Computed values

2H beta-CuCNS, under uniaxial strain of -2.4% in the [1-100] direction; GGA-PBEsol; static relative permittivity: 5.7
tetragonal Rb2CaMgSb2 (P-4m2, #115), under uniaxial strain of +1% in the [001] direction, other dimensions fixed; GGA-PBEsol; energy relative to the unstrained structure: 0.315 meV/atom; longitudinal stress in uniaxial tension (+) or compression (−): 0.304 GPa
rhombohedral KNaBeGeI6 (R3, #146); GGA-PBEsol; formation energy from the elements: -0.95 eV per atom
monoclinic Mg2V3O8 (C2/m, #12), +3% equibiaxial strain in (001), other strain components zero; r²SCAN; calculated band-gap energy: 0.56 eV
Ta11NbCr4 (Pm-3m), -2% uniaxial strain along [111]; GGA-PBEsol; V/N: 16.0 Å³ per atom
La3Al15Si5O37 (Cc); GGA-PBEsol (remark: doubtful: the cell isn't fully relaxed); hole eff. mass (directional harmonic avg.): 7.351 m_0; polycrystalline shear modulus in the Voigt-Reuss-Hill approximation: 60.86 GPa; VRH-averaged elastic modulus E: 153.4 GPa; Poisson's ratio (Hill): 0.260; longitudinal wave speed cL in a polycrystal: 6.659 km s⁻¹
PtCuGaMg (F-43m); HSE; calculated band-gap energy: 0.00 eV
trigonal ordered PbZnSe1.75Te0.25 (P3m1, #156); HSE; calculated direct gap Eg,dir: 1.119 eV
trigonal Ga5AlSb3As3 (P3m1, #156); LDA (remark: doubtful: it includes the strain energy of another functional's geometry); formation energy from the elements: -0.19 eV per atom
rhombohedral S (R-3), +1.5% biaxial strain in the (0001) plane; LDA; effective mass of electrons: 0.64 m_0
tetragonal Y2Mn3FeSi4 (P-4m2, #115); r²SCAN; total magnetic moment per atom: 0.77 μB/atom
hexagonal ordered Sn2BTe0.5Se0.5 (P-6m2, #187); LDA; DOS within ~0.2 eV of EF: 0.311 states/eV per atom
trigonal Ti3Ni2Cu (P-3m1, #164); r²SCAN; DOS within ~0.2 eV of EF: 1.178 states/eV per atom
trigonal ordered ZrPtSe3.5Te0.5 (P3m1, #156), [1-100]–[11-20] shear strain: +1.2%; HSE06+D3(BJ); DOS within ~0.4 eV of EF: 0.103 states/eV per atom
monoclinic SbAlCl6 (C2/m, #12), (010) biaxial strain, ε = +1%; r2SCAN+D3(BJ); V/N: 29.6 Å³ per atom
Rh2AgCu3 (P4/mmm); AM05 (remark: doubtful: it includes the strain energy of another functional's geometry); formation energy from the elements: 0.14 eV per atom
triclinic C11H7AuIN (P-1, #2), at p = 8 GPa; HSE06+D3(BJ); calculated band-gap energy: 2.63 eV
Ge2SSe (Pmn21); LDA (remark: doubtful: it relaxed to a cell whose proportions differ from the given one's by over 8%); hole eff. mass (directional harmonic avg.): 0.233 m_0
triclinic C10H6S2 (P-1, #2); LDA (remark: doubtful: it includes the strain energy of another functional's geometry); formation energy from the elements: 0.13 eV per atom
hexagonal K4Na2PBi (P-6m2, #187); PET-MAD-S 1.6 (machine-learned potential); K0: 15 GPa
tetragonal Al7AsSb6 (I-4m2, #119); CAM-B3LYP (remark: doubtful: the k-mesh, or the interpolation on it, may be too coarse); calculated band-gap energy: 5.96 eV
Mn2Au3 (I4/mmm), +3% biaxial strain in the (001) plane; vdW-DF-cx; total magnetic moment per atom: 1.62 μB/atom
monoclinic Sr2VNbO6 (C2/m, #12), FM; HSE (remark: doubtful: it includes the strain energy of another functional's geometry); formation energy from the elements: -2.99 eV per atom
tetragonal Pd9AgBi2 (P4/mmm, #123), at p = 2 GPa; HSE; V/N: 16.3 Å³ per atom